Crystal; System; Functional; Remark; Dissociation energy at 0 K [eV]
reaction FeI₂(CO)₃⁺(g, rearranged) → FeI(CO)₃⁺(g) + I(g); -; ωB97M-V//ωB97X-D3(BJ); "not checked against measurements; a ground state's spin is unsure; spin-contaminated; lacks the spin-orbit correction"; 0.78
gas-phase dissociation AlMe2(OH2)⁺ → AlMe2 + H2O⁺; -; ωB97M-V//ωB97X-D3(BJ); not checked against measurements; 8.18
the gas-phase dissociation IrH(chd)⁻ → Ir(chd) + H⁻; chd: 1,3-cyclohexadiene; ωB97M-V//ωB97X-D3(BJ); not checked against measurements; 3.66
gas-phase dissociation Sn(allyl)Cl3⁻ (in loosely held pieces) → Sn(allyl)Cl2⁻ + Cl; -; ωB97M-V//ωB97X-D3(BJ); not checked against measurements; 2.44
the gas-phase dissociation ZnEt(nBu)⁺ → ZnEt⁺ + nBu; -; ωB97M-V//ωB97X-D3(BJ); not checked against measurements; 1.78
gas-phase dissociation Rh(acac)⁺ → Rh⁺ + acac; acac: acetylacetonato; ωB97M-V//ωB97X-D3(BJ); "not checked against measurements; an atom's spin-orbit lowering may be too small"; 3.58
the gas-phase dissociation BH(OH2)⁺ → BH + H2O⁺; -; ωB97M-V//ωB97X-D3(BJ); not checked against measurements; 6.12
gas-phase dissociation BMe(NEt2)⁺ → BMe⁺ + NEt2; -; ωB97M-V//ωB97X-D3(BJ); not checked against measurements; 7.50